Calculations on Ir substituting for Ge in Ti4Co7Ge6 (Im-3m) (1 in 12) with DFT-r2SCAN yield a N(E) within ~0.4 eV of E<sub>F</sub> of 0.583 states/eV per atom.
With DFT-r2SCAN, we obtain for a Ta-on-Pt substitution (Ta<sub>Pt</sub>) (4-fold site) in trigonal Pt<sub>2</sub>Si (P31m) (1 in every 18 substituted) a N(E) within ~0.4 eV of E<sub>F</sub> of 0.304 states/eV per atom.
With DFT-r2SCAN, we obtain for tetragonal CaZr<sub>2</sub>Pd<sub>9</sub> (P4/mmm) a N(E) within ~0.4 eV of E<sub>F</sub> of 0.364 states/eV per atom.
With BEEF-vdW, we obtain for tetragonal CrMn<sub>2</sub>Al (P4/mmm) (remark: doubtful) a N(E) within ~0.4 eV of E<sub>F</sub> of 1.131 states/eV per atom, a spin polarization around the Fermi energy of -30.12 % and a largest local spin magnetic moment μ<sub>spin</sub> of 2.961 μ_B.
Calculations on a Hg-on-Al substitution (Hg<sub>Al</sub>) (4-fold site) in orthorhombic BaPt<sub>2</sub>Al<sub>2</sub> (Cmme) (1 in every 12 substituted) with DFT-PBEsol yield a N(E) within ~0.4 eV of E<sub>F</sub> of 0.534 states/eV per atom.
With DFT-HSE06, we obtain for orthorhombic TaRh<sub>6</sub>Pt<sub>5</sub> (Cmmm) a N(E) within ~0.4 eV of E<sub>F</sub> of 0.770 states/eV per atom.
Calculations on tetragonal MnRh<sub>5</sub>Se<sub>8</sub> (I-4m2) with WC yield a N(E) within ~0.4 eV of E<sub>F</sub> of 0.517 states/eV per atom, a spin polarization around the Fermi energy of 5.64 % and a largest local spin magnetic moment μ<sub>spin</sub> of 3.226 μ_B.
With DFT (LDA), we obtain for a Zr-on-U substitution (Zr<sub>U</sub>) in B1 USb (1 in every 16 substituted) a N(E) within ~0.4 eV of E<sub>F</sub> of 3.364 states/eV per atom, a spin polarization around the Fermi energy of 80.01 %, a net spin magnetic moment per cell of 37.65 μ_B and a largest local spin magnetic moment μ<sub>spin</sub> of 2.193 μ_B.
With HSEsol, we obtain for an Ag-on-Pt substitution (Ag<sub>Pt</sub>) in tetragonal PtPdSn<sub>4</sub> (P4/mmm) (1 in every 4 substituted) a N(E) within ~0.4 eV of E<sub>F</sub> of 0.308 states/eV per atom.
With optPBE-vdW, we obtain for an Au-on-Ni substitution (Au<sub>Ni</sub>) (site 7 of 7) in monoclinic IrNi<sub>7</sub>GeSi<sub>7</sub> (Pm) (1 in every 14 substituted) a N(E) within ~0.4 eV of E<sub>F</sub> of 0.306 states/eV per atom.
With r²SCAN+SOC, we obtain for a neutral Ti-on-Ta antisite in Ti5TaSb2 (P-4m2) (32-atom cell) a N(E) within ~0.4 eV of E<sub>F</sub> of 1.323 states/eV per atom.
With v2-sregTM, we obtain for a Sb-on-Ge substitution (Sb<sub>Ge</sub>) in cubic Ti<sub>3</sub>Ge (Pm-3n) (1 in every 8 substituted) a N(E) within ~0.4 eV of E<sub>F</sub> of 1.397 states/eV per atom.